DFT results

| Compound | Symmetry | System | Functional | Remark | Result |
|---|---|---|---|---|---|
| amorphous InGaZnO4 surface with OH at an areal density of 6.9 nm⁻² | - | O atom (in C6H15O3Ti; bonded to C and Ti) of the adsorbed product of the step O-Ti(OiPr)3* + H2O → O-Ti(OH)(OiPr)2* + iPrOH (earlier: Ti(OiPr)4 binds at O-H and loses OiPr as iPrOH), 0.86 nm⁻² coverage | HSE06 ΔSCF on r²SCAN+rVV10 geometries | not checked against measurements; one small patch, and a learned potential made the glass; the surface is metastable, as it has a lower form; the product may have lower forms | core-electron binding-energy shift of O 1s relative to O bonded to C and Ti in Ti(OiPr)4 vapour -0.41 eV |
| clean GaN(10-10) surface | - | O atom (bonded to C) of intact adsorbed CoCp(CO)2, 1.01 nm⁻² coverage | PBEsol ΔSCF on r²SCAN+rVV10 geometries | not checked against measurements | core-level O 1s binding-energy shift (relative to O bonded to C in gaseous CoCp(CO)2) -0.80 eV |
| amorphous In-Ga oxide (In:Ga = 2:1) | - | O atom (neighbours In at 2.05 Å (which has 4 O), Ga at 2.16 Å (5 O), In at 2.19 Å (5 O), In at 2.53 Å (6 O)), defect-free, quenched sample 6 | LAK ΔSCF on r²SCAN geometries | not checked against measurements; a learned potential made the glass | oxygen 1s core-level binding energy minus its mean value in the film without defects 0.08 eV |
| SiO2/Si(001) | - | O atom (bonded to 2 Si at 1.62 Å with an angle of 131°; 3.7 Å from the defect's centre; 2.9 Å into the amorphous SiO2 from the interface) at a Si dangling bond (backed by three Si, a model of the Pb1 centre) with added F (charge 0; at the interface) in a stack | PBEsol ΔSCF on HSE06 geometries | atoms' shifts narrowly missed their lab check; one small model of the interface | ΔEB(O 1s) referenced to the average line position inside the a-SiO2 layer without the defect -0.28 eV; initial-state contribution to the O 1s core-level shift relative to the mean line position inside defect-free amorphous SiO2 -0.11 eV; final-state relaxation component of the oxygen 1s photoemission shift from the average line inside the amorphous SiO2 before the defect is introduced -0.17 eV |
| amorphous 3:1:1 indium-gallium-zinc oxide | - | O atom (of a hydroxyl; neighbours Zn at 2.09 Å (which has 4 O), In at 2.19 Å (6 O), In at 2.36 Å (6 O); H at 0.987 Å; 0.99 Å from the defect) at interstitial H (charge -1; as a hydroxyl; nearest metals Zn at 2.5 Å, Ga at 2.7 Å, In at 2.7 Å, Zn at 2.7 Å and In at 2.9 Å) | r²SCAN ΔSCF | a learned potential made the glass; it may ionize in a larger cell; metals trap two of the electrons, and in HSE06 such forms are almost never as stable as charge +1; without the cell's charged background, about 0.2 eV higher per unit of positive charge | oxygen 1s core-level binding energy minus its mean value in the film without defects 0.40 eV |
| amorphous Ga-Zn mixed oxide with a molar Ga-to-Zn ratio of 1:2 | - | O atom (of a hydroxyl; neighbours Zn at 1.94 Å (which has 4 O), Zn at 2.04 Å (4 O), Zn at 2.14 Å (4 O); H at 0.971 Å; 0.97 Å from the defect) at an O vacancy holding two H (charge +2; as one H on metal and a hydroxyl; the missing O was bonded to 1 Ga and 3 Zn; nearest metals Ga at 1.7 Å, Zn at 2.1 Å, Zn at 2.3 Å, Zn at 2.9 Å and Ga at 3.4 Å) | r²SCAN ΔSCF | a learned potential made the glass; without the cell's charged background, about 0.2 eV higher per unit of positive charge | oxygen 1s core-level binding energy minus its mean value in the film without defects 2.10 eV |
| amorphous In-Zn oxide (In:Zn = 1:5) | - | O atom (neighbours Zn at 1.88 Å (which has 3 O), Zn at 1.90 Å (4 O), Zn at 1.92 Å (4 O); 3.35 Å from the defect) at an O vacancy (charge 0; the missing O was bonded to 4 Zn; nearest metals Zn at 1.6 Å, Zn at 1.7 Å, Zn at 1.8 Å, Zn at 2.0 Å and Zn at 3.4 Å) | r²SCAN ΔSCF | not checked against measurements; a learned potential made the glass | oxygen 1s core-level binding energy minus its mean value in the film without defects -0.55 eV |
| amorphous Ga-Zn mixed oxide with a molar Ga-to-Zn ratio of 2:1 | - | O atom (neighbours Ga at 1.90 Å (which has 4 O), Ga at 1.90 Å (4 O), Ga at 2.01 Å (5 O), Zn at 2.22 Å (5 O); 2.72 Å from the defect) at an O vacancy (charge +2; the missing O was bonded to 2 Ga and 1 Zn; nearest metals Zn at 2.4 Å, Ga at 2.5 Å, Ga at 2.8 Å, Ga at 2.9 Å and Zn at 3.3 Å) | r²SCAN ΔSCF | not checked against measurements; a learned potential made the glass; without the cell's charged background, about 0.2 eV higher per unit of positive charge | oxygen 1s core-level binding energy minus its mean value in the film without defects 0.59 eV |
| a-Al2O3-coated a-InGaZn4O7 | - | O atom (bonded to 3 Al at 1.74 to 1.91 Å and 1 Zn at 2.05 Å; 2.4 Å from the defect's centre; 2.1 Å into the amorphous Al2O3 from the interface) at an O vacancy (charge 0; 0.1 Å into the amorphous Al2O3 from the interface) in a stack | PBEsol ΔSCF on HSE06 geometries | atoms' shifts narrowly missed their lab check; one small model of the interface; includes a wider rearrangement of the stack | ΔEB(O 1s) referenced to the average line position inside the a-Al2O3 layer without the defect 0.02 eV; initial-state contribution to the O 1s core-level shift relative to the mean line position inside defect-free amorphous Al2O3 0.24 eV; final-state relaxation component of the oxygen 1s photoemission shift from the average line inside the amorphous Al2O3 before the defect is introduced -0.22 eV |
| orthorhombic Hf0.5Zr0.5O2 capacitor with W(001) electrodes and 6.0 excess oxygen atoms per nm² | - | O atom (bonded to 1 Hf at 2.05 Å and 2 W at 2.07 to 2.14 Å; 0.1 Å from the defect's centre; 1.4 Å outside the electrode's outer plane that the polarization points away from) at an O vacancy (1.4 Å outside the electrode's outer plane that the polarization points away from) in a stack | LAK ΔSCF on r²SCAN geometries | atoms' shifts narrowly missed their lab check; one small model of the interface; the stack has a lower, rebuilt form; atoms move off their sites; the defect has rebonded away from its first site; the shift's zero is unsure by a few tenths of an eV | ΔEB(O 1s) relative to the mean defect-free o-Hf0.5Zr0.5O2 line at 3–5.5 Å from the metal -0.18 eV |
| amorphous In-Ga-Zn oxide (In:Ga:Zn = 2:1:1) | - | O atom (neighbours Ga at 1.84 Å (which has 4 O), Zn at 1.88 Å (4 O), In at 2.23 Å (4 O); 3.18 Å from the defect) at an O vacancy holding one H (charge -1; as H on metal; the missing O was bonded to 2 In and 1 Ga; nearest metals In at 2.0 Å, In at 2.1 Å, Ga at 2.1 Å, Zn at 2.7 Å and Zn at 3.2 Å) | r²SCAN ΔSCF | not checked against measurements; a learned potential made the glass; it may ionize in a larger cell; metals trap two of the electrons, and in HSE06 such forms are almost never as stable as charge +1; without the cell's charged background, about 0.2 eV higher per unit of positive charge | oxygen 1s core-level binding energy minus its mean value in the film without defects 0.07 eV |
| amorphous In-Zn mixed oxide with a molar In-to-Zn ratio of 1:3 | - | O atom (neighbours Zn at 1.99 Å (which has 5 O), Zn at 2.01 Å (4 O), Zn at 2.07 Å (4 O), In at 2.09 Å (6 O); 2.42 Å from the defect) at interstitial H (charge -1; as H on metal; nearest metals Zn at 1.6 Å, In at 1.9 Å, Zn at 2.7 Å, Zn at 3.0 Å and Zn at 3.1 Å) | r²SCAN ΔSCF | not checked against measurements; a learned potential made the glass; usually not the lowest form at this charge; without the cell's charged background, about 0.2 eV higher per unit of positive charge | oxygen 1s core-level binding energy minus its mean value in the film without defects -0.72 eV |
| amorphous In-Zn oxide (In:Zn = 2:1) | - | O atom (neighbours Zn at 2.04 Å (which has 4 O), In at 2.15 Å (6 O), In at 2.17 Å (5 O), In at 2.42 Å (6 O); 3.99 Å from the defect) at an O vacancy holding one H (charge +1; as H on metal; the missing O was bonded to 3 In; nearest metals In at 2.1 Å, In at 2.2 Å, In at 2.5 Å, Zn at 3.1 Å and Zn at 3.1 Å) | LAK ΔSCF on r²SCAN geometries | not checked against measurements; a learned potential made the glass; without the cell's charged background, about 0.2 eV higher per unit of positive charge | oxygen 1s core-level binding energy minus its mean value in the film without defects 0.64 eV |
| amorphous In-Ga mixed oxide with a molar In-to-Ga ratio of 1:1 | - | O atom (neighbours Ga at 1.92 Å (which has 5 O), In at 2.11 Å (5 O), In at 2.23 Å (6 O), In at 2.40 Å (4 O); 2.73 Å from the defect) at an O vacancy (charge 0; the missing O was bonded to 2 In and 1 Ga; nearest metals Ga at 1.6 Å, In at 2.0 Å, In at 2.3 Å, In at 3.6 Å and In at 3.7 Å) | LAK ΔSCF on r²SCAN geometries | not checked against measurements; a learned potential made the glass | oxygen 1s core-level binding energy minus its mean value in the film without defects 0.41 eV |
| SiO2 on (11-20)-oriented SiC (4H polytype) | - | O atom (bonded to 1 C at 1.48 Å and 1 Si at 1.70 Å with an angle of 119°; 2.6 Å from the defect's centre; 0.9 Å into the amorphous SiO2 from the interface) at an O vacancy (charge 0; 3.1 Å into the amorphous SiO2 from the interface) in a stack | PBEsol ΔSCF on HSE06 geometries | atoms' shifts narrowly missed their lab check; one small model of the interface | change in the same atom's O 1s binding energy on introducing the defect -0.20 eV; O 1s core-level shift in the initial-state approximation, with respect to the same atom in the absence of the defect -0.01 eV; final-state relaxation contribution to the O 1s BE shift vs. the same atom with no defect -0.19 eV |
| hydroxylated wz-ZnO(0001) (5.6 μ-OH nm⁻²) | - | O atom (in C3H9O3Sn; bonded to C and Sn; one of 2 alike) of the adsorbed product of the step O-H* + Sn(OMe)4 → O-Sn(OMe)3* + MeOH, 0.92 nm⁻² coverage | PBEsol ΔSCF on r²SCAN+rVV10 geometries | not checked against measurements; the slab has an unscreened polarization field; the product may have lower forms | core-level O 1s binding-energy shift (relative to O bonded to C and Sn in gaseous Sn(OMe)4) -3.17 eV |
| zircon (ZrSiO4) | - | phosphorus-vacancy pair (P_Si–V_Zr), charge -1, atom: O with 1 O at 1.49 Å and 1 Si at 1.70 Å, 1.9 Å from the defect | r²SCAN ΔSCF | such values missed their lab check; less sure, as charge may have moved towards the hole | O 1s core-level shift relative to the perfect crystal 1.73 eV; core-hole screening component of the oxygen 1s XPS chemical shift vs. the defect-free crystal -0.12 eV |
| amorphous HfO2 on amorphous InGa3Zn2O8 | - | O atom (bonded to 1 H at 1.00 Å and 3 Hf at 2.17 to 2.31 Å; bonded to the added H; 3.3 Å into the amorphous HfO2 from the interface) at an O vacancy with added 2 H (charge +4; 1.0 Å into the amorphous HfO2 from the interface) in a stack | HSE06 ΔSCF | atoms' shifts narrowly missed their lab check; one small model of the interface; includes a wider rearrangement of the stack; the passivant doesn't stay bonded at the defect | change in the same atom's O 1s binding energy on introducing the defect 1.93 eV |
| amorphous SiO2 layer between (001)-oriented TiN electrodes with an additional 1.7 oxygen atoms per square nanometre | - | O atom (bonded to 2 Si at 1.64 to 1.75 Å and 1 Ti at 2.18 Å; 3.3 Å from the defect's centre; 2.1 Å into the amorphous SiO2 from the electrode's outer plane) at F on O's site (2.0 Å into the amorphous SiO2 from the electrode's outer plane) in a stack | LAK ΔSCF on r²SCAN geometries | atoms' shifts narrowly missed their lab check; one small model of the interface; the shift's zero is unsure by a few tenths of an eV | O 1s core-level shift relative to the mean binding energy 3 to 5.5 Å from the metal in defect-free amorphous SiO2 -0.06 eV |
| amorphous Ga-Zn mixed oxide with a molar Ga-to-Zn ratio of 5:1 | - | O atom (of those within 4 Å) whose 1s level changes most at an O vacancy holding one H (charge -1; with two electrons trapped on metals) | HSE06 ΔSCF on r²SCAN geometries | not checked against measurements; a learned potential made the glass; without the cell's charged background, about 0.2 eV higher per unit of positive charge; some sites include a lasting rearrangement of the glass | ΔEB(O 1s) relative to the O average in the defect-free film (mean of 27 sites) -0.48 eV; O 1s BE shift vs. the defect-free film's O mean (lowest of 27 sites) -1.65 eV; O 1s core-level shift (CLS) from the mean O 1s BE of the defect-free film, maximum across 27 sites 0.45 eV; mean O 1s core-level binding-energy shift over the 4 sites bonded to 2 Ga (relative to the O mean in the defect-free film) -1.20 eV; ΔBE(O 1s) vs. the defect-free film's O mean, avg. of the 4 sites bonded to 2 Ga + 1 Zn -0.69 eV; mean O 1s core-level binding-energy shift over the 15 sites bonded to 3 Ga (relative to the O mean in the defect-free film) -0.31 eV |
| TiN(111) with a complete NH monolayer at the would-be N positions | - | O atom (in H2O, which has no bond to the surface; bonded to 2 H; accepting an H bond from N, donating an H bond to O) of reacted H2O2 (split into O (on Ti) and H2O (with no bond to the surface)), 1.08 nm⁻² coverage | r²SCAN ΔSCF on r²SCAN+rVV10 geometries | not checked against measurements; an idealized termination; other products may be lower; a charge-transfer final state, so the main line may lie higher | O 1s CLS (ref. O bonded to H and O in gaseous H2O2, work function of the adsorbate-free surface added) -5.25 eV; final-state (screening) part of the O 1s shift (relative to O bonded to H and O in gaseous H2O2, after adding the adsorbate-free surface's work function) -1.96 eV |
| amorphous Ta2O5 surface with OH at an areal density of 4.7 nm⁻² | - | O atom (in C9H21O3Ti; bonded to C and Ti; accepting an H bond from O; one of 3 alike) of the adsorbed product of the step O-H* + Ti(OiPr)4 → O-Ti(OiPr)3* + iPrOH, 0.79 nm⁻² coverage | r²SCAN ΔSCF on r²SCAN+rVV10 geometries | not checked against measurements; one small patch, and a learned potential made the glass; the surface is metastable, as it has a lower form; the product may have lower forms | core-electron binding-energy shift of O 1s relative to O bonded to C and Ti in Ti(OiPr)4 vapour -0.57 eV; initial-state part of the O 1s shift (relative to O bonded to C and Ti in gaseous Ti(OiPr)4) 0.54 eV; final-state (screening) part of the O 1s shift (relative to O bonded to C and Ti in gaseous Ti(OiPr)4) -1.11 eV |
| anatase TiO2 | I4_1/amd, #141 | zinc on the titanium site (Zn_Ti), charge 0, atom: O with 1 O at 1.52 Å and 2 Ti at 1.95 to 1.99 Å, 2.6 Å from the defect | HSE06 ΔSCF on r²SCAN geometries | such values missed their lab check; metastable, as the same atoms form a lower defect | O 1s core-level shift relative to the perfect crystal 2.67 eV |
| amorphous Al2O3 sandwiched between two Pt(111) electrodes | - | O atom (bonded to 3 Al at 1.78 to 1.84 Å; 4.8 Å into the amorphous Al2O3 from the electrode's outer plane) in a stack | LAK ΔSCF on r²SCAN geometries | atoms' shifts narrowly missed their lab check; one small model of the interface; the shift's zero is unsure by a few tenths of an eV | O 1s core-electron binding energy shift (ΔCEBE), zeroed at the mean for amorphous Al2O3 lying 3 to 5.5 Å from the metal 0.23 eV |